BEEF-vdW gives the (010) surface of Pb2SeTe (C2/m) (11.1 Å film) (remark: doubtful: it includes the strain energy of another functional's geometry) a surface energy per unit area of 0.39 J/m^2.